First-principles data

a LaRu2(100) (Fd-3m) contact on Gd3NbO7(010) (Cmcm) was studied in r2SCAN+rVV10 with HSE06 band edges (remark: this method failed a lab check: a barrier's change between two metals on one substrate; 4f levels left out), where its Φ_Bn equals 0.336 eV and its Φ_Bp equals 3.92 eV. Within r2SCAN+rVV10 with HSE06 band edges, a HfC(100) (Fm-3m) contact on AgCd2GaS4(100) (Pmn21), coincidence cell 2 (remark: this method failed a lab check: a barrier's change between two metals on one substrate) is found to have a Φ_Bn of 0.831 eV and a Φ_Bp of 1.39 eV. a Ni2Si(101) (Pnma) contact on MnTe(0001) (P63/mmc) was studied in r2SCAN+rVV10 with HSE06 band edges (remark: this method failed a lab check: a barrier's change between two metals on one substrate), where its Φ_Bn equals 0.994 eV and its Φ_Bp equals 0.0715 eV. Within r2SCAN+rVV10 with HSE06 band edges, a K(110) (Im-3m) contact on HfSe3(001) (P21/m) (remark: this method failed a lab check: a barrier's change between two metals on one substrate) is found to have a Φ_Bn of 0.167 eV and a Φ_Bp of 0.660 eV.